| formula | space group | method | remark | result |
|---|---|---|---|---|
| hexagonal B1 Sb1 | P-6m2 | rev-vdW-DF2 | doubtful | unit-cell edge length c 7.563 Å |
| Mg6S2SeTe3 | Cm | BLYP | - | calculated smallest valence-to-conduction band gap at the same k-point 2.347 eV |